Compound; Space group; System; Method; Calculated band gap [eV]; observed
HgZn4S5; I-4; +1.6% biaxial strain in the (001) plane, other dimensions held; r2SCAN0; 3.36; -
SiSe₂; I4̄2d; on the lattice of SiS2; GW (G0W0 from HSE06); 2.77; unstrained SiSe2 (phase not stated): band gap 2.4 eV